NiSn3Sr in I4mm, #107, (001) face, no spin by r²SCAN -> surface energy 0.79 J/m²
chalcopyrite cadmium tin diphosphide in I-42d, #122, (101) face by r2SCAN+rVV10 -> surface energy 0.82 J/m²
Bi4O7 in P-1, #2, (101) face by r2SCAN+rVV10 (remark: may be polar) -> surface energy 0.76 J/m²
Cu6Fe2S12Si3Zn in I-4, #82, (100) face by r²SCAN -> surface energy 0.79 J/m²
MgSnO3 (magnesium metastannate) in Pnma, #62, (101) face by r²SCAN -> surface energy 1.63 J/m²
AgAsIn2S2 in Cc, #9, (33-1) face by r²SCAN -> surface energy 0.49 J/m²
Mg2PSb3Si2 in C2, #5, (310) face by r²SCAN (remark: may be polar) -> surface energy 0.64 J/m²
Al2AsSb in P-4m2, #115, (110) face by r2SCAN+rVV10 -> surface energy 1.03 J/m²
PbY2Te4 in C2/m, (100) surface by r2SCAN+rVV10 (remark: may be polar) -> surface energy 0.61 J/m²
Co4Fe5 in I4/mmm, #139, (110) face by r²SCAN -> surface energy 2.68 J/m²
AuCa in Cmcm, #63, (111) face by r2SCAN+rVV10 -> surface energy 0.82 J/m²
Bi2SrZn in I4/mmm, #139, (112) face by r²SCAN -> surface energy 0.55 J/m²
MgRu6Zr5 in P-3m1, #164, (01-13) face by r²SCAN -> surface energy 2.49 J/m²
Ta5V in Cmmm, #65, (100) face by r²SCAN -> surface energy 2.49 J/m²
CsLiCrO4 (lithium cesium chromate) in F-43m, #216, (110) face, no spin by r²SCAN -> surface energy 0.36 J/m²
Ni2Ta in I4/mmm, #139, (112) face, no spin by r²SCAN -> surface energy 2.65 J/m²
Li3Ni7P4 in C2/m, #12, (20-1) face, no spin by r²SCAN -> surface energy 1.23 J/m²
Hg8In in I4/mmm, #139, (411) face by r2SCAN+rVV10 -> surface energy 0.49 J/m²
AlCNSi in Pca21, #29, (010) face by r²SCAN -> surface energy 2.31 J/m²
Ti6TaRh5 in P4/mmm, (112) surface by r²SCAN -> surface energy 2.09 J/m²
half-Heusler AuMnSn, (210) face by r²SCAN -> surface energy 1.11 J/m²
Cr2K2MnS6 in C2/m, #12, (131) face by r²SCAN -> surface energy 0.43 J/m²
Cd6InSr2 in Cmcm, #63, (201) face by r²SCAN (remark: perhaps lowered by a distortion) -> surface energy 0.62 J/m²
SrPd2Zn2 in I4/mmm, (116) surface by r²SCAN -> surface energy 1.00 J/m²
Ag3PSe4 in Pmn21, #31, (120) face by r2SCAN+rVV10 (remark: perhaps lowered by a distortion) -> surface energy 0.33 J/m²
CoGaZr in P-62m, #189, (11-21) face by r²SCAN -> surface energy 1.90 J/m²
L21 AlCu2Mn, (211) face by r²SCAN -> surface energy 1.76 J/m²
inverse spinel diiron nickel tetraoxide in Imma, #74, (110) face by r²SCAN (remark: may be polar) -> surface energy 1.51 J/m²
CCl2F2 (Freon 12) in Fdd2, #43, (210) face by r2SCAN+rVV10 -> surface energy 0.10 J/m²
Hg2Sr3 in P4/mbm, #127, (111) face by r²SCAN -> surface energy 0.54 J/m²
Sc2V3O8 in C2/m, (201) surface by r²SCAN -> surface energy 1.06 J/m²
MgSb2 in I4122, (100) surface by r²SCAN -> surface energy 0.49 J/m²